{"compound": "MoPt", "space_group": "Pmma", "method": "HSE12s", "atomic volume [Å³/atom]": 14.8}
{"compound": "Ca2PtAu", "space_group": "P4/mmm, No. 123", "method": "SCAN", "mean Fermi speed [10⁵ m/s]": 6.907}
{"compound": "In4SSe5", "space_group": "C2/m, No. 12", "method": "PBEsol", "atomic volume [Å³/atom]": 25.0}
{"compound": "CrFeCoGe", "space_group": "F-43m", "method": "r2SCAN", "remark": "doubtful: the cells may be in different spin or electronic states, so their differences needn't come from the stated change; without LO-TO splitting", "highest-frequency Γ mode without LO–TO splitting [cm^-1]": 292}